r2SCAN gives a neutral boron interstitial defect in Pd$_5$In (R32) (24-atom cell, Pd-rich) (remark: doubtful) an E$_{form}$ of -0.08 eV.

HSE06 predicts that the (010) surface of LaIrAl (Pnma) (8.5 Å film) has a mean density of states in a window of roughly ±0.2 eV centred on E$_F$ of 0.449 states/eV per atom.

PBEsol gives an aluminum substitutional on gallium (5-fold site) in PuGa$_6$ (P4/nbm) (1 in 24) (remark: not the ground state) a mean density of states in a window of roughly ±0.4 eV centred on E$_F$ of 1.171 states/eV per atom, a spin polarisation in the vicinity of the Fermi level of 74.32 %, a total magnetic moment per cell of 21.89 μB and a max. atomic spin moment m$_s$ of 5.015 μB.

r²SCAN+D3(BJ) gives neutral antisite indium on the silver sublattice in AgInGa$_2$ (P4/mmm) (32-atom cell, from the pure elements) an E$_{form}$ of 0.08 eV.

HLE17 predicts that Sr$_3$Al$_2$SnO$_9$ (P$\bar{3}$m1) has a mean density of states in a window of roughly ±0.4 eV centred on E$_F$ of 0.583 states/eV per atom.

r2SCAN predicts that a neutral fluorine vacancy in ZnNbF$_6$ (P312) (24-atom cell, from the pure elements) has an E$_{form}$ of 4.59 eV.

optB88-vdW gives the (11-20) surface of Sr2Au2PAs (P-6m2) (8.8 Å film) an ionisation energy of 3.95 eV.

LDA gives Zr$_4$S$_7$Se (Cm) (remark: doubtful: it includes the strain energy of another functional's geometry) an enthalpy of formation of -1.62 eV per atom.

PBEsol predicts that the (11-20) surface of BaVF6 (R-3) (3.7 Å film) has a max. atomic spin moment m$_s$ of 0.935 μB.

r²SCAN+SOC predicts that Li substituting for Pd in LaPt4Pd (P-6m2) (1 in 6) (remark: doubtful: it includes the strain energy of another functional's geometry) has an energy of substitution of -0.49 eV.

PBEsol predicts that a hafnium substitutional on cobalt in cubic Laves phase NbCo$_2$ (1 in 16) has a mean density of states in a window of roughly ±0.4 eV centred on E$_F$ of 1.448 states/eV per atom.

GAM predicts that a neutral titanium vacancy (site 3 of 3) in Ti$_4$VO$_8$ (C2/m) (26-atom cell, from the pure elements) (remark: doubtful: it includes the strain energy of another functional's geometry) has an E$_{form}$ of 1.85 eV.

r²SCAN+SOC predicts that the PtPdZn$_4$ (100) surface (C2/m) (12.2 Å film) has a mean density of states in a window of roughly ±0.2 eV centred on E$_F$ of 0.257 states/eV per atom.

PBEsol+DMFT predicts that Sr substituting for La in LaCoSi3 (I4mm) (1 in 5) has a long-time d-shell moment in the paramagnet (maximum over sites) of 0.044 μB and an instantaneous d-shell moment (maximum over sites) of 1.327 μB.

r2SCAN predicts that the Ir$_5$Rh$_4$ (001) surface (Immm) (17.1 Å film) has a surface energy γ of 3.04 J/m2.

EAM (force field) gives CoNi$_2$Cu (I4/mmm) a Hill shear modulus of 75.61 GPa, a VRH Young's modulus of 197.2 GPa, a single-crystal elastic constant C11 of 223.9 GPa, a single-crystal elastic constant C12 of 139.7 GPa, a single-crystal elastic constant C13 of 140.1 GPa and a single-crystal elastic constant C33 of 223.6 GPa.

PBEsol predicts that Mg substituting for W in tetragonal WO3 (P4/ncc) (1 in 8) (remark: doubtful: the moment doesn't fit the electron count, so bands are partly filled on this k-mesh) has a calculated largest spacing between adjacent energy levels near the Fermi level of 1.476 eV and a calculated HOMO-LUMO gap of 0.000 eV. In the lab, undoped WO3 (P21/c) shows a band gap of 2.7 eV (indirect).

PBEsol+D3(BJ) predicts that the (110) surface of SrCaGe (F-43m) (5.2 Å film) (remark: doubtful: it includes the strain energy of another functional's geometry) has a surface energy γ of 0.85 J/m2.

r2SCAN gives the (001) surface of Ru6Al5P (Immm) (6.3 Å film) a surface energy γ of 2.42 J/m2.

r2SCAN gives P substituting for O (site 6 of 8) in Al2TaNbO8 (Cm) (4.17% P) a total magnetic moment per cell of 1 μB and a max. atomic spin moment m$_s$ of 0.319 μB.

PBEsol gives a nitrogen substitutional on oxygen (next to 6 Ca) in Ca$_3$MgO$_4$ (P4/mmm) (1 in 16) a total magnetic moment per cell of 1 μB and a max. atomic spin moment m$_s$ of 0.644 μB.

PBEsol predicts that Ta$_4$CoSi (P4/mcc) has a calculated band gap of 0.00 eV.

HSE12 predicts that the La$_2$Au$_4$Ag$_3$ (001) surface (Fmmm) (14.5 Å film) (remark: doubtful: it includes the strain energy of another functional's geometry) has a surface energy γ of 0.85 J/m2.

MACE-MPA-0 (machine-learned potential) gives Ti3Ni5 (Amm2) a Hill shear modulus of 51.08 GPa, a VRH Young's modulus of 138.1 GPa, a Γ-point frequency of the computational cell's topmost phonon branch of 282.6 cm-1, an enthalpy of mixing ΔH$_{mix}$ with respect to pure P63/mmc titanium and P63/mmc nickel of -374.7 meV per atom, a Hill-averaged Poisson ratio of 0.352 and a longitudinal wave velocity of the polycrystalline aggregate of 5.575 km/s.

PBEsol+DMFT gives the Co$_3$CuAl$_2$ (110) surface (P4mm) (5.9 Å film) a long-time d-shell moment in the paramagnet (maximum over sites) of 1.093 μB, an instantaneous d-shell moment (maximum over sites) of 1.620 μB and a QP mass enhancement of 2.784.

BEEF-vdW gives Ir$_2$RhSn$_4$ (P1) (remark: doubtful: it includes the strain energy of another functional's geometry) an E$_{mix}$ (ref. Rh$_3$Sn$_4$ and Ir$_3$Sn$_4$, both C2/m) of -1.700 meV per atom.

HSEsol predicts that neutral antisite rhodium on the copper sublattice (site 2 of 3) in Rh$_3$Cu$_5$ (R$\bar{3}$m) (32-atom cell) has a mean density of states in a window of roughly ±0.4 eV centred on E$_F$ of 0.640 states/eV per atom.

WC gives an antimony substitutional on zinc (site 5 of 5) in Mg$_3$Zn$_5$S$_5$Te$_3$ (P3m1) (1 in 15) a total magnetic moment per cell of 0.960 μB and a max. atomic spin moment m$_s$ of 0.473 μB.

r²SCAN+SOC gives Hf$_2$ZrVN$_4$ (R3m) a calculated band gap of 0.00 eV.

rSCAN gives the RuAsTe (001) surface (P2$_1$/c) (14.7 Å film) (remark: doubtful: it includes the strain energy of another functional's geometry) a surface energy γ of 1.10 J/m2.

r²SCAN+D3(BJ) predicts that the (010) surface of Ti5In (Amm2) (5.9 Å film) (remark: doubtful: the cells may differ in a second way, such as a distortion that only some of them made, so their differences needn't come from the stated change) has a mean density of states in a window of roughly ±0.2 eV centred on E$_F$ of 1.435 states/eV per atom.

HSE06 predicts that a nitrogen substitutional on oxygen (site 7 of 8) in Hf$_2$ZrTiO$_8$ (Pm) (12.5% N) has a calculated largest spacing between adjacent energy levels near the Fermi level of 1.496 eV, a total magnetic moment per cell of 1 μB and a max. atomic spin moment m$_s$ of 0.558 μB.